Simulation summary

compound	space group	case	functional	remark	calculated band gap [eV]	experiment
alpha-lithium aluminum hydride	-	-	r2SCANh	-	5.8	-
HgZn2In4Se9	P3m1	-	DFT-HSE06	without spin-orbit coupling	0.0	-
HfSe4Ta2	Pnnm, no. 58	-	r2SCAN+rVV10	-	0.0	-
Gd2HfO5	Cmcm, no. 63	-	DFT-HSE06	-	5.4	-
CsNa3Se4Ti	P-43m, no. 215	-	HSEsol	-	3.3	-
Cu3MoO6	P-1, no. 2	-	DFT-r2SCAN	-	0.8	-
MgNb2N4	P3	-	DFT-r2SCAN	-	0.0	-
As4Ca3Ga3	P2/m, no. 10	-	DFT-r2SCAN	-	0.3	-
CrMoN2	P-1	-	DFT-r2SCAN	-	0.1	-
N3WY	Pbca, no. 61	non-spin-polarized	DFT-r2SCAN	-	2.7	-
AsHfLaO6	P-1, no. 2	-	r2SCAN+rVV10	-	4.4	-
CrF4Zn	P2_1/c, no. 14	-	r2SCAN+U	-	1.3	-
Cu3PdSbSe5	P2_12_12_1, no. 19	-	HSE06+D3	-	0.5	-
Ba3Ca4O24Re8Sr	Pmm2, no. 25	-	DFT-HSE06	-	2.5	-
B2Ni5O10Sn	Pnma, no. 62	-	r2SCAN+U	-	3.3	-
VMoS4F	R3m	-	r2SCAN+rVV10	-	0.4	-
Ba2GaGe2K2	R-3m, no. 166	-	DFT-r2SCAN	-	0.0	-
FeLi2S5Y2	P-1, no. 2	-	DFT-r2SCAN	-	0.0	-
La2NiS6Zn	P-1, no. 2	-	r2SCAN+rVV10	-	0.7	-
InPt3Y	P-31c, no. 163	-	DFT-r2SCAN	-	0.0	-
sodium hexafluoroantimonate	P2_1/c, no. 14	-	DFT-HSE06	-	7.8	-
HfMnSn2	Cmmm, no. 65	non-spin-polarized	DFT-r2SCAN	-	0.0	-
AsBMg4Se4	Pca2_1, no. 29	non-spin-polarized	r2SCAN+rVV10	-	0.9	-
orthorhombic barium disilicide	-	-	DFT-r2SCAN	-	1.0	band gap 1.3 eV (orthorhombic BaSi2 type, 300 K, indirect)
Sc2Si	Pnma	-	DFT-r2SCAN	-	0.0	-
LaCoO3	P-1	-	r2SCANh	-	1.8	LaCoO3 (R-3c): band gap 0.3 eV
F6NbSn	C2/m, no. 12	-	HSE06+D3	-	2.6	-
GeRh2Y3	P2_1/m, no. 11	-	DFT-r2SCAN	-	0.0	-
IrO12W3Y	R-3, no. 148	-	DFT-HSE06	-	3.8	-
FeScGeSe5	Cmc21	-	r2SCAN+rVV10	-	0.5	-
B2Ge2O7	C2/m, no. 12	-	DFT-HSE06	-	4.7	-
Be3O4Sr	P-62c, no. 190	-	r2SCANh	-	5.5	-